First-principles data

[PET-MAD-S 1.6 (machine-learned potential)] tetragonal Nb₂Pd₉Bi (P4/mmm), neutral vacant niobium site, supercell size: 24 atoms, reference: pure elements: ΔE_f = 1.01 eV